Calculated properties

| Formula | Symmetry | System | Functional | Remark | ΔE_sub [eV] |
|---|---|---|---|---|---|
| rhombohedral In7Te10 | R32, No. 155 | Pb_Te (site 4 of 5), 1 in every 20 substituted | PET-OMat-S (machine-learned potential) | - | 1.26 |
| tetragonal CaRu4Sn6 | I-42m, No. 121 | Ga_Sn (site 1 of 2), 1 in every 18 substituted | r2SCAN | - | 0.51 |
| Sr2Cu4AlGe3 | C222 | Pd substituting for Cu (site 3 of 3), 1 in 12 | PET-OMat-S (machine-learned potential) | - | -0.96 |
| rhombohedral Hf2InN | R-3m, No. 166 | As_N, 1 in every 7 substituted | HSE06 | - | 3.29 |
| SnSi6Ge7 | Cm | C substituting for Ge (site 7 of 7), 1 in 21 | MS-PBEl | doubtful: it includes the strain energy of another functional's geometry | 1.46 |
| ferroelectric LiTaO3 | R3c, No. 161 | B_Li, 1 in every 8 substituted | r2SCAN | - | 4.55 |
| tetragonal BaIrGa6 | P4/mmm, No. 123 | K_Ba, 1 in every 4 substituted | r2SCAN | - | 1.71 |
| trigonal Mg4Au2Ag3 | P-3m1, No. 164 | Hg_Ag (14-fold site), 1 in every 12 substituted | WC | doubtful: it includes the strain energy of another functional's geometry | -0.35 |
| trigonal Sc3CoAl3Sn2 | P31m, No. 157 | In_Al, 1 in every 9 substituted | optB88-vdW | doubtful: it includes the strain energy of another functional's geometry | 0.71 |
| AuSnSb2 | I-42d | Si substituting for Sn, 1 in 8 | BEEF-vdW | doubtful: it includes the strain energy of another functional's geometry | 0.47 |
| B2 VRu | Pm-3m, No. 221 | Mo_Ru, 1 in every 16 substituted | PET-OMat-S (machine-learned potential) | - | -0.44 |
| cubic TiNb2Mo | Fm-3m, No. 225 | Sn_Nb, 1 in every 32 substituted | r2SCAN | - | -0.88 |